r²SCAN run on Cu6AgSn in P-6m2 finished: L* (CIELAB colour) = 86, a* (CIELAB colour) = 6, CIELAB b* = 8, metric chroma C*_ab = 10